DFT results

| Compound | Case | Theory | Remark | e²qQ/h (⁹¹Zr) [MHz] | Quadrupole asymmetry parameter |
|---|---|---|---|---|---|
| m-zirconium(IV) oxide | vacancy–germanium defect pair (V_O–Ge_Zr), charge -1, spin 1/2, on the O site with 3 Zr at a mean 2.09 Å, about C1 symmetry, nucleus: Zr with 6 O at 2.04 to 2.28 Å, 2.89 Å from the atom with the most spin | HSE06 | the sign means little, as η is near 1 | 40.1 | 0.95 |